formula & space group & theory & result \\
\hline
Li$_5$PS & P4/mmm & PBEsol & frequency of the lowest Γ-point optical mode (negative values denote imaginary frequencies) 166.7 1/cm; average high-frequency dielectric constant 5.823; long-wavelength index of refraction (isotropic average) 2.413; birefringence (n$_e$ − n$_o$) -0.012 \\
ScTiAg$_8$ & P4/m & MACE-MPA-0 (machine-learned potential) & frequency of the lowest Γ-point optical mode (negative values denote imaginary frequencies) 81.20 1/cm \\